1. monoclinic C6H8As2O4 [P21/c, No. 14]: vdW-DF3-opt2 density of states within about 0.4 eV of the Fermi energy 0.036 states/eV per atom